Formula & Space group & Functional & Result \\
\hline
W19S36 & R3 & r2SCAN+rVV10 & energy of formation -0.8 eV/atom \\
NbV2Si & P4_2/mmc & r²SCAN & bulk modulus 198 GPa \\